DFT results

Crystal, Space group, Case, Method, Remark, Result
hexagonal NiMnP, P6̄2m, -, r²SCAN + spin-orbit coupling, -, "orbital moments (spins along c, Mn) 0.008 μB; orbital moments (spins along a, Mn) 0.004 μB"
LaPt4Si, Cmcm, -, DFT (r2SCAN), -, field gradient's asymmetry (La) 0.00
tetragonal Al₄GaIrSc, P4/mmm, Ir-193 Moessbauer spectrometry, DFT (r2SCAN), -, quadrupole splitting (Ir) 1.36 mm/s; field gradient Vzz (Ir) 8.84 ×10²¹ V/m²; field gradient's asymmetry (Ir) 0.00
monoclinic IrCdCl₆, C2, -, DFT (r2SCAN), -, Curie temperature 106 K; mean field temperature 152 K; Curie Weiss temperature 152 K; spin wave stiffness 356 meV Å²; exchange stiffness 0.73 pJ/m
tetragonal AlMn₃, I4/mmm, -, DFT (r2SCAN), -, lowest plasmon 16.81 eV; width of hyperbolic range 0.00 eV
monoclinic Pd₈CrV₂, C2/m, -, r²SCAN + spin-orbit coupling, -, magnetic anisotropy constant 0.67 MJ/m³; magnetic anisotropy energy 0.23 meV per magnetic atom
rhombohedral CoBO₃, R3̄c, Coᵢ, r²SCAN with HSE06 band edges, further charges may be stable, zero phonon line (hole capture at charge 0) 1.84 eV; relaxation energy (hole capture at charge 0) 0.24 eV; mean phonon energy (hole capture at charge 0) 75 meV; emission peak if radiative (hole capture at charge 0) 1.59 eV; emission width at 300 K (hole capture at charge 0) 0.33 eV
tetragonal Ni₃CoLa₂As₄, P4̄m2, -, DFT (r2SCAN), -, energy above hull 14 meV/atom
La2AlGe, Amm2, -, DFT (r2SCAN), -, computed band gap 0.0 eV
V6O13, Cm, -, DFT (r2SCAN), -, magnon bandwidth 821 meV; spin wave stiffness 184 meV Å²; exchange stiffness 1.4 pJ/m
Bi₂GeTe₄ (0001)/triclinic HfZrO₄ (001) [baddeleyite (001)] interface, -, -, r²SCAN+rVV10 with HSE06 band edges, this method missed its lab check, conduction offset (film less substrate) -2.38 eV
tetragonal Zn₃IrLa₄, P4/mmm, -, DFT (r2SCAN), -, volume 26 Å³ per atom
Na2AuNpO6, C2/m, -, DFT (r2SCAN), -, quadrupole coupling size (Au) 181 MHz; highest NQR line (Au) 92.0 MHz
YZnSn, P63/mmc, -, HSE06 + spin-orbit coupling, -, undoped Seebeck coefficient with scattering by density of states (300 K) -9 μV/K
tetragonal Pu₂CsCl₈, P4/mmm, -, hybrid DFT (HSE06), -, computed band gap 0.8 eV
CaLaY2Co, P4/mmm, -, DFT (r2SCAN), -, states at the Fermi level per eV per atom of its element (Ca 3d) 0.63; states at the Fermi level per eV per atom of its element (La 5d) 1.11; states at the Fermi level per eV per atom of its element (La 4f) 0.13; states at the Fermi level per eV per atom of its element (Y 4d) 1.11; states at the Fermi level per eV per atom of its element (Co 3d) 0.34
orthorhombic MnBaO₂Br, Cmcm, -, r²SCAN + spin-orbit coupling, -, "orbital moments (spins along b, Mn) -0.016 μB; orbital moments (spins along a, Mn) -0.001 μB"
monoclinic AuPtSbO₆, C2/c, -, r²SCAN shifted to the HSE06 gap, -, refractive index at long wavelengths 2.74; electronic permittivity 7.54; refractive index at 589 nm 3.40; birefringence at long wavelengths 0.431; birefringence at 589 nm 1.053; onset of direct absorption at 1 per μm 1.43 eV
HgS, Fddd, -, r²SCAN+rVV10, -, field gradient Vzz (Hg) -58.2 ×10²¹ V/m²; field gradient's asymmetry (Hg) 0.43; quadrupole coupling size (Hg) 545 MHz; highest NQR line (Hg) 281 MHz
NaTeCl6, C2/m, -, hybrid DFT (HSE06), -, computed band gap 0.9 eV
monoclinic In₂BaO₄, P2₁/c, -, r²SCAN + spin-orbit coupling, -, "undoped conductivity over relaxation time (best conducting, 900 K) 0.00011 ×10¹⁸ per Ω m s; undoped conductivity over relaxation time (second, 900 K) 8.3e-05 ×10¹⁸ per Ω m s; undoped conductivity over relaxation time (third, 900 K) 7.8e-05 ×10¹⁸ per Ω m s"
orthorhombic SnAg₂La₃, Cmmm, -, DFT (r2SCAN), -, Curie temperature 54 K
triclinic Fe₃CoBi₄O₁₂, P1, -, r²SCAN+U, -, site moments (Co) -2.88 μB
tetragonal AlZn₂CuSe₄, I4̄2m, "V_Al⁰, Al-rich regime", DFT (r2SCAN), ends as Cu on Al's site beside a vacancy of Cu, defect formation energy 3.4 eV